{"formula": "Cu2HgSnTe2Se2", "sg": "Fmm2", "xc": "HSE06", "excess enthalpy over a mechanical mixture of I-42m Cu2HgSnTe4 and I-42m Cu2HgSnSe4 [meV per atom]": 16.34}